Hf<sub>2</sub>NiP (#11), (100) surface, top layer P, then Hf; DFT-r2SCAN; average surface stress (f<sub>xx</sub> + f<sub>yy</sub>)/2 (positive in tension): 0.2 N/m
alpha-CsCl, (321) surface, top layer CsCl, then CsCl, from the bulk band edges; DFT-HSE06; ionization energy: 6.6 eV [experiment: CsCl (Pm-3m): ionisation energy 7.71 eV (photoelectric threshold)]
Hg2BeTe3 (Cmc21), interstitial Te; r2SCAN+rVV10 with HSE06 band edges; ε(+1/+2) − E<sub>v</sub>: 0.05 eV; E<sub>c</sub> − ε(+1/+2): 1.17 eV; ε(0/+1) − E<sub>v</sub>: 0.16 eV; E<sub>c</sub> − ε(0/+1): 1.06 eV
Sc<sub>6</sub>Sn<sub>2</sub>O (#225), (110) surface, top layer 4 Sc, then Sc<sub>2</sub>Sn<sub>2</sub>O; DFT-r2SCAN; workfunction: 3.1 eV